Computed values

Crystal	Method	Segregation energy ΔE_seg [eV]
Ag with 0.8% Sc, 25 nm grains and Σ5(310) boundaries	GGA-PBE	-0.603
Ag–0.18% Ca with a grain size of 80 nm and Σ5(310) grain boundaries	GGA-PBE	-1.10
Al–0.15% Ca with a grain size of 200 nm and Σ5(310) grain boundaries	GGA-PBE	-1.51
Al–0.3% Y with a grain size of 200 nm and Σ5(310) grain boundaries	GGA-PBE	-1.41
Al–0.1% Y with a grain size of 200 nm and Σ5(310) grain boundaries	GGA-PBE	-1.41
Cu–0.15% Zr with a grain size of 160 nm and Σ5(310) grain boundaries	GGA-PBE	-1.80
Ag–0.14% Cu with a grain size of 40 nm and Σ5(310) grain boundaries	GGA-PBE	-0.290